Computed values

DD-RSH-CAM predicts that Nb on Sb's site in BiSbTe3 in P2/m (an ordered alloy) has a shortest Nb–Te bond length, q = +2 of 2.75 Å, an off-centre displacement of the Nb atom at charge +2 of 0.11 Å, a shortest Nb–Te bond length, q = +1 of 2.82 Å, an off-centre displacement of the Nb atom at charge +1 of 0.14 Å, a shortest Nb–Te bond length, q = 0 of 2.85 Å and an off-centre displacement of the Nb atom at charge 0 of 0.14 Å.